Task: estimate the r2SCAN+rVV10 result for defective WZ GaN ([V_cation] = 2.08% of cation sites, [V_N] = 2.08% of N sites, mutually compensating) (stress-free, Ga47N47 cell).
Answer: average volume per cation 22.76 Å³, c/a lattice parameter ratio 1.629 and mean internal coordinate u 0.3787

Q: What does rev-vdW-DF2 give for H2 on EtCp-precovered Rh(111) (2.5 EtCp/nm²) (1.57 nm² cell) (remark: an adsorbed state may be short-lived; it may split as it lands)?
A: The q_Bader(ads) is -0.01 e, the adsorption-induced work function shift Δφ is 0.03 eV and the wavenumber of the stiffest harmonic adsorbate mode is 4245 cm⁻¹.

Task: estimate the LC-ωPBE-D3(BJ)/SMD//B3LYP-D4 result for the aqueous cleavage of the Si-H bond of Si(GeH3)2F-H (a cluster model of SiGe) by water (3 further explicit waters, in pure water, associative path) (remark: this method missed its lab check; the change with temperature is unreliable).
Answer: log10 of the per-bond transition state theory rate in s⁻¹ at 80 °C in pure H2O 0.1 and log10 of the per-bond transition state theory rate in s⁻¹ at 160 °C in pure H2O 0.9

Q: What does rev-vdW-DF2//r2SCAN+rVV10 give for (2,4-dimethylpentadienyl)(ethylcyclopentadienyl)ruthenium adsorbed on methylated amorphous SiO2 with 2.8 × 10¹⁴ Si-CH3/cm² and 1.4 × 10¹⁴ OH/cm² (SiOCH model) (1.45 nm² cell) (remark: not checked against measurements; one patch of a glass that a learned potential made; the slab may have a lower form)?
A: The molecular E_ads, negative for exothermic adsorption is -0.83 eV.

Q: What does DFT (r2SCAN) give for an O atom (bonded to 3 Ga; 2.80 Å from the defect) at an O vacancy holding one H (charge +1; as H on metal; the missing O was bonded to 3 Ga; nearest metals Ga at 1.9 Å, Ga at 2.2 Å, Ga at 2.3 Å, Ga at 3.3 Å and Ga at 3.7 Å) in amorphous Ga2O3 (remark: not checked against measurements; a learned potential made the glass; without the cell's charged background, about 0.2 eV higher per unit of positive charge; with the core hole its sign may differ)?
A: The initial-state ΔBE(O 1s) vs. the O mean in the defect-free film is 1.27 eV and the change in the atom's initial-state O 1s binding energy on introducing the defect is 0.37 eV.

Task: estimate the r2SCAN+rVV10//rev-vdW-DF2 result for NO adlayer on the Si-terminated Mo5Si3 (110) facet (1.01 nm² cell) (remark: not checked against measurements; at best metastable in rev-vdW-DF2; lies above a mixture of thinner and denser layers in rev-vdW-DF2).
Answer: ΔE_ads per adsorbate (mean, 8.0 nm^-2, negative = exothermic) -1.94 eV

Q: What does ωB97M-V//ωB97X-D3(BJ) give for the gas-phase dissociative ionization e⁻ + AlH2(OH2) → AlH2⁺ + H2O + 2 e⁻ (remark: not checked against measurements)?
A: The thermochemical threshold at 0 K is 7.55 eV.

Task: estimate the B2GP-PLYP-D3(BJ)//ωB97X-D3(BJ) result for the gas-phase dissociative ionization e⁻ + BH(OH)2 → B(OH)2 + H⁺ + 2 e⁻ (remark: not checked against measurements).
Answer: thermochemical threshold at 0 K 18.02 eV